First-principles data

Compound & System & Functional & Remark & Result \\
\hline
methylated amorphous SiO2 with 2.8 Si-CH3/nm² and 1.4 OH/nm² (model of SiOCH) & reaction O-H* + Ta(NtBu)(NMe2)3 → O-Ta(NHtBu)(NMe2)3* (Ta(NtBu)(NMe2)3 = (tert-butylimido)tris(dimethylamido)tantalum) at a full inhibitor layer of (dimethylamino)trimethylsilane (bound by SiMe3(NMe2) + H* → SiC3H9* + C2H7N; 0.7 per nm²), 1.45 nm² supercell & r2SCAN+rVV10 & not checked against measurements; one patch of a glass that a learned potential made; the slab may have a lower form & E_TS relative to the separated reactants 0.04 eV; energy barrier with respect to the adsorbed state 0.97 eV; increase in TS energy caused by the inhibitor, relative to the uninhibited surface, each at its best site 0.84 eV; reaction energy to the adsorbed products, relative to the separated reactants -1.46 eV \\
amorphous HfO2 with 6.7 OH per nm² & reaction O-H* + HfCp(NMe2)3 → O-Hf(C5H5)(NMe2)2* + HNMe2 (HfCp(NMe2)3 = (cyclopentadienyl)tris(dimethylamido)hafnium) at a full inhibitor layer of (dimethylamino)trimethylsilane (bound by SiMe3(NMe2) + H* → SiC3H9* + C2H7N; 2.5 per nm²), 1.19 nm² cell & HSE06-D3(BJ)//r2SCAN+rVV10 & not checked against measurements; a surface atom is drawn up, over an unknown barrier; an unconfirmed saddle; one patch of a glass that a learned potential made & E_TS relative to the separated reactants 1.21 eV; energy barrier with respect to the adsorbed state 2.16 eV; increase in TS energy caused by the inhibitor, relative to the uninhibited surface, each at its best site 2.96 eV \\
amorphous Si3N4 film surface with NH2 and NH site densities of 4.3 and 4.3 nm⁻², respectively & reaction N-H* + Ru(EtCp)2 → N-Ru(EtCp)* + EtCpH (Ru(EtCp)2 = bis(ethylcyclopentadienyl)ruthenium) at a full inhibitor layer of benzotriazole (bound by benzotriazole + NH2* → C6H4N3* + NH3; 3.4 per nm²), 1.16 nm² supercell & rev-vdW-DF2//r2SCAN+rVV10 & not checked against measurements; a structure isn't fully relaxed; from a constrained structure, not a true saddle; its edge-sharing tetrahedra may be unusually reactive; one patch of a glass that a learned potential made; the slab has a lower form & E_TS relative to the separated reactants 5.89 eV; energy barrier with respect to the adsorbed state 6.52 eV; increase in TS energy caused by the inhibitor, relative to the uninhibited surface, each at its best site 4.27 eV \\
bare a-Al2O3 & reaction MoCl5 → MoCl4* + Cl* at a full inhibitor layer of (dimethylamino)trimethylsilane (bound by SiMe3(NMe2) → SiC4H12N* + CH3*; 0.9 per nm²), 1.11 nm² supercell & optB88-vdW//r2SCAN+rVV10 & not checked against measurements; an unconfirmed saddle; one patch of a glass that a learned potential made & E_TS relative to the separated reactants -1.01 eV; energy barrier with respect to the adsorbed state 0.59 eV \\
bare Ru(0001) & reaction C6H13S* + H2 → HexSH + H* at a full inhibitor layer of hexanethiol (bound by HexSH → C6H13S* + ½ H2; 5.7 per nm²), 1.57 nm² cell & r2SCAN+rVV10 & this method missed its lab check on layers' densities and losses; a higher saddle may lie on the way; a lower path may exist & E_TS relative to the separated reactants 0.97 eV; highest energy barrier from a minimum lying on the path itself 0.91 eV \\
clean TiN(100) surface & reaction RuCp2 → C10H9Ru* + H* (by C-H scission, with the H going to the surface's N; RuCp2 = bis(cyclopentadienyl)ruthenium) at a full inhibitor layer of butanethiol (bound by BuSH → C4H9S* + ½ H2; 5.6 per nm²), 1.78 nm² supercell & optB88-vdW//r2SCAN+rVV10 & not checked against measurements; from a constrained structure, not a true saddle; the inhibitors move aside, over an unknown barrier; the reference layer relaxed to a lower form & E_TS relative to the separated reactants 6.15 eV; energy barrier with respect to the adsorbed state 6.73 eV; increase in TS energy caused by the inhibitor, relative to the uninhibited surface, each at its best site 5.84 eV \\
phosphosilicate glass (P/Si molar ratio 0.125, simulated as Si32P4O74) & reaction Si-O + HCl → Si-Cl + H-O of one molecule with one Si-O bond, at a typical Si–O–Si linkage of 141°, breaking bond 1.62 Å, target Si bonded to 4 O, leaving O to 2 Si & r2SCAN+rVV10 & barely checked against measurements; the glass is a bond-switching model; other bonds change too; probably about 0.2 eV too low, to judge by coupled cluster on molecules; the highest of 2 saddles & saddle-point energy (isolated molecule + pristine glass taken as zero) 1.54 eV; E_a (from the molecule's lowest state next to the bond) 1.46 eV \\
amorphous Ta2O5 with 4.7 OH per nm², carrying the product of Mo(CO)6 → Mo(CO)5* + CO & reaction Mo(CO)5* + H2 → Mo(CO)4(H2)* + CO, 1.27 nm² cell & optB88-vdW//r2SCAN+rVV10 & not checked against measurements; one patch of a glass that a learned potential made; the ligand could probably leave far faster unaided; the reference surface relaxed to a lower form; the saddle may be that of another motion; the slab has a lower form & E_TS relative to the separated reactants 0.91 eV \\